Calculated properties

Formula  System  Functional  Remark  Result
HCOO on N(CH3)2/Mo(110) at a precoverage of 4.5 N(CH3)2/nm²  lateral cell area: 1.12 nm²  optB88-vdW//rev-vdW-DF2  the same calculation in rev-vdW-DF2 missed its lab check on clean surfaces; the layer rearranges into a higher form than its reference, and a lower one may exist; an adsorbed state may be short-lived  formation energy w.r.t. H2O(g) + CH4(g) + H2(g) 0.38 eV; weakening of adsorption relative to the clean surface (positive if weaker) 0.64 eV
SiHI2/CoSi2(111) (Si termination, PF3 precoverage 1.8 nm⁻²)  lateral cell area: 1.12 nm²  rev-vdW-DF2  this method missed its lab check on clean surfaces  formation energy w.r.t. HI(g) + SiH4(g) + H2(g) -2.71 eV